N on O's site in amorphous In-Zn oxide (In:Zn = 1:3), at an O site originally bonded to Zn at 1.96 Å, Zn at 1.96 Å, Zn at 1.99 Å, In at 2.18 Å, Fermi level at the conduction band minimum, against ½N2 and ½O2 by HISS (remark: a learned potential made the glass; not checked against measurements, and a related check on crystals missed; one site in one model; may include the glass's own relaxation) -> E_f (q = +1) 6.22 eV, E_f (q = -1) 4.10 eV